Computed values

When keatite silicon(IV) oxide is calculated with DD-r2SCANH, the DD-r2SCANH minimum direct gap minus fundamental gap is 0.04 eV. We ran DD-r2SCANH on neodymium sesquioxide in P-3m1 (remark: 4f levels left out) and found that its DD-r2SCANH minimum direct gap minus fundamental gap is 0.40 eV. We ran DD-r2SCANH on Sr₆HoSc(BO₃)₆ in R-3 (remark: 4f levels left out) and found that its DD-r2SCANH minimum direct gap minus fundamental gap is 0.06 eV. When K₂MgTe₂ in Ibam is calculated with DD-r2SCANH with spin-orbit coupling, the DD-r2SCANH minimum direct gap minus fundamental gap is 0.00 eV. When BaTi6O13 in P-1 is calculated with DD-r2SCANH with spin-orbit coupling, the DD-r2SCANH minimum direct gap minus fundamental gap is 0.02 eV. When Li₃LuCl₆ in C2 is calculated with DD-r2SCANH with spin-orbit coupling, the DD-r2SCANH minimum direct gap minus fundamental gap is 0.11 eV. We ran DD-r2SCANH with spin-orbit coupling on Rb2TeO3 in C2/m and found that its DD-r2SCANH minimum direct gap minus fundamental gap is 0.14 eV. When SrZnSnSe4 in Ama2 is calculated with DD-r2SCANH with spin-orbit coupling, the DD-r2SCANH minimum direct gap minus fundamental gap is 0.03 eV. We ran DD-r2SCANH with spin-orbit coupling on ordered Hg₀.₂Zn₀.₈S in I-4 and found that its DD-r2SCANH minimum direct gap minus fundamental gap is 0.00 eV. When Ba₆Si₂O in P2₁/c is calculated with DD-r2SCANH with spin-orbit coupling, the DD-r2SCANH minimum direct gap minus fundamental gap is 0.00 eV. We ran DD-r2SCANH with spin-orbit coupling on Ag2CdSnSeS3 in Pc and found that its DD-r2SCANH minimum direct gap minus fundamental gap is 0.00 eV. We ran DD-r2SCANH with spin-orbit coupling on NbBO₄ in I4₁/amd and found that its DD-r2SCANH minimum direct gap minus fundamental gap is 0.02 eV. We ran DD-r2SCANH with spin-orbit coupling on strontium orthoplumbate in Pbam and found that its DD-r2SCANH minimum direct gap minus fundamental gap is 0.21 eV. When CsCuSe₄ in P2₁2₁2₁ is calculated with DD-r2SCANH with spin-orbit coupling, the DD-r2SCANH minimum direct gap minus fundamental gap is 0.03 eV. We ran DD-r2SCANH on NdHfSbO₆ in P312 (remark: 4f levels left out) and found that its DD-r2SCANH minimum direct gap minus fundamental gap is 0.19 eV. When Sr3Si2As4 in C2/c is calculated with DD-r2SCANH with spin-orbit coupling, the DD-r2SCANH minimum direct gap minus fundamental gap is 0.00 eV. We ran DD-r2SCANH with spin-orbit coupling on rock-salt MgSe in Fm-3m and found that its DD-r2SCANH minimum direct gap minus fundamental gap is 1.01 eV. When Nb₂O₂(Se₂O₅)(SeO₃)₂ in Pc is calculated with DD-r2SCANH with spin-orbit coupling, the DD-r2SCANH minimum direct gap minus fundamental gap is 0.02 eV. We ran DD-r2SCANH on Ti(CO3)2 in P21/c and found that its DD-r2SCANH minimum direct gap minus fundamental gap is 0.15 eV. When 3R-silver indium oxide is calculated with DD-r2SCANH with spin-orbit coupling, the DD-r2SCANH minimum direct gap minus fundamental gap is 0.89 eV. We ran DD-r2SCANH with spin-orbit coupling on ordered MgTe₀.₇₅Se₀.₂₅ in I-42m and found that its DD-r2SCANH minimum direct gap minus fundamental gap is 0.00 eV. When LaPO4 in P21/c is calculated with DD-r2SCANH with spin-orbit coupling, the DD-r2SCANH minimum direct gap minus fundamental gap is 0.11 eV. When Ga₂AlN₃ in Imm2 is calculated with DD-r2SCANH with spin-orbit coupling, the DD-r2SCANH minimum direct gap minus fundamental gap is 0.00 eV. We ran DD-r2SCANH with spin-orbit coupling on melilite-type distrontium zinc disilicate and found that its DD-r2SCANH minimum direct gap minus fundamental gap is 0.43 eV. We ran DD-r2SCANH with spin-orbit coupling on ordered AlSb₀.₅P₀.₅ in P-4m2 and found that its DD-r2SCANH minimum direct gap minus fundamental gap is 0.01 eV. When BaP2 in P21/c is calculated with DD-r2SCANH with spin-orbit coupling, the DD-r2SCANH minimum direct gap minus fundamental gap is 0.00 eV. We ran DD-r2SCANH with spin-orbit coupling on K₆OI₄ in R-3c and found that its DD-r2SCANH minimum direct gap minus fundamental gap is 0.00 eV. We ran DD-r2SCANH with spin-orbit coupling on ordered Mg₀.₄Cd₀.₂Zn₀.₄S in Cm and found that its DD-r2SCANH minimum direct gap minus fundamental gap is 0.00 eV. We ran DD-r2SCANH with spin-orbit coupling on indium orthotantalate in Cmmm and found that its DD-r2SCANH minimum direct gap minus fundamental gap is 0.00 eV. When thallium pentaphosphide in Pmc2₁ is calculated with DD-r2SCANH with spin-orbit coupling, the DD-r2SCANH minimum direct gap minus fundamental gap is 0.10 eV. We ran DD-r2SCANH with spin-orbit coupling on Sb₃TeI₄Cl₃ in P3m1 and found that its DD-r2SCANH minimum direct gap minus fundamental gap is 0.29 eV. We ran DD-r2SCANH with spin-orbit coupling on wolframite-type GaTaO4 in P2/c and found that its DD-r2SCANH minimum direct gap minus fundamental gap is 0.21 eV.